Simulation summary

According to DFT (r2SCAN), V_O in a-In-Zn-O (In:Zn = 1:3) (realization no. 4 of the 153-atom cell, electron chemical potential at the CBM, atomic reference ½O2) (remark: a learned potential made the glass; not checked against measurements) has a formation energy at the most stable site (charge +2) of 1.80 eV and a formation energy at the most stable site (charge 0) of 2.79 eV.
At the HSE06 (relaxed in HSE06) level, O-site vacancy in amorphous quaternary In–Ga–Zn–O, In:Ga:Zn = 5:1:6 (realization no. 1 of the 162-atom cell, electron chemical potential at the CBM, atomic reference ½O2) (remark: a learned potential made the glass; not checked against measurements) shows a formation energy at the most stable site (charge +2) of 1.36 eV and a formation energy at the most stable site (charge 0) of 2.49 eV.
At the hybrid DFT (HSE06) level, interstitial H in amorphous InGaZnO4 (cooled at 3 K/ps) (168-atom sample no. 6, Fermi level at the conduction band minimum, against ½H2) (remark: a learned potential made the glass; not checked against measurements) shows a formation energy at the most stable site (charge +1) of -1.21 eV, a formation energy at the most stable site (charge -1, counting only the hydride at -1) of 0.84 eV and a formation energy at the most stable site (charge -1, as a hydroxyl beside two trapped electrons) of 0.18 eV.
According to HSE06 (relaxed in HSE06), V_O in a-In-Ga-O (In:Ga = 1:1) (realization no. 6 of the 180-atom cell, electron chemical potential at the CBM, atomic reference ½O2) (remark: a learned potential made the glass; not checked against measurements) has a formation energy at the most stable site (charge +2) of 2.02 eV and a formation energy at the most stable site (charge 0) of 2.65 eV.
According to DD-PBE0, H at an interstitial site in amorphous In-Zn oxide (In:Zn = 1:1 at. ratio) (realization no. 1 of the 162-atom cell, electron chemical potential at the CBM, atomic reference ½H2) (remark: a learned potential made the glass; not checked against measurements) has a formation energy at the most stable site (charge +1) of -0.94 eV and a formation energy at the most stable site (charge -1, counting only the hydride at -1) of 0.64 eV.
At the DD-PBE0 level, hydrogen interstitial defect in amorphous In-Ga-Zn oxide of metal composition In:Ga:Zn = 2:2:1 (realization no. 7 of the 168-atom cell, electron chemical potential at the CBM, atomic reference ½H2) (remark: a learned potential made the glass; not checked against measurements; includes a lasting rearrangement of the glass) shows a formation energy at the most stable site (charge -1, as a hydroxyl beside two trapped electrons) of -0.38 eV.
At the DFT (r2SCAN) level, O-site vacancy in amorphous quaternary In–Ga–Zn–O, In:Ga:Zn = 2:1:2 (mean over samples, E_F = E_c, versus ½O2) (remark: a learned potential made the glass; not checked against measurements) shows a formation energy at the most stable site (charge +2) of 1.56 eV and a formation energy at the most stable site (charge 0) of 2.55 eV.
At the DD-PBE0 level, V_O in a-In-Ga-O (In:Ga = 1:2) (realization no. 1 of the 180-atom cell, electron chemical potential at the CBM, atomic reference ½O2) (remark: a learned potential made the glass; not checked against measurements) shows a formation energy at the most stable site (charge 0) of 2.60 eV.